First-principles data

Q: What does ωB97X-D3(BJ) give for the gas-phase silyl-transfer TS leading from the reactants CrO2Cl2 and SiH4 to the products CrO2(SiH3)Cl and HCl (singlet-state reaction)?
A: The Cr-Cl distance (breaking bond) is 2.34 Å, the Cr-Cl Mayer bond order (breaking bond) is 0.69, the H-Si distance (breaking bond) is 1.89 Å, the H-Si Mayer bond order (breaking bond) is 0.19, the Cr-Si distance (forming bond) is 2.65 Å and the Cr-Si Mayer bond order (forming bond) is 0.59.